Computed values

Within DFT-r2SCAN, the V_Al–F complex in TiAl in P4/mmm (F at a site neighboring 4 Ti) (remark: not checked against measurements; run without spin, though r2SCAN would give the crystal moments) is found to have a vacancy trapping energy of interstitial fluorine neglecting zero-point energy (positive when trapping is favorable) of 2.01 eV and a ZPE-corrected binding energy of interstitial fluorine to the vacancy (positive for attraction) of 2.01 eV. The V_Sc–F complex in ScAl in Pm-3m (F with 2 Al and 3 Sc neighbors) was studied in PBEsol on rescaled r2SCAN geometries (remark: not checked against measurements), where its vacancy trapping energy of interstitial fluorine neglecting zero-point energy (positive when trapping is favorable) equals 0.31 eV and its Eb(F–vacancy) for interstitial F (positive = bound, incl. r²SCAN ZPE) equals 0.30 eV. The V_Ta–F complex in TaN in P-62m (most stable of the nonequivalent Ta vacancy sites, F with 3 Ta and 6 N neighbors) was studied in DFT-r2SCAN (remark: not checked against measurements), where its vacancy trapping energy of interstitial fluorine neglecting zero-point energy (positive when trapping is favorable) equals 1.90 eV and its ZPE-corrected binding energy of interstitial fluorine to the vacancy (positive for attraction) equals 1.91 eV. Within PBEsol on rescaled r2SCAN geometries, F trapped at a vacancy of O in IrO2 in P42/mnm (F next to 3 Ir and 1 O) (remark: not checked against measurements) is found to have a vacancy trapping energy of interstitial fluorine neglecting zero-point energy (positive when trapping is favorable) of 4.78 eV and an Eb(F–vacancy) for interstitial F (positive = bound, incl. r²SCAN ZPE) of 4.79 eV.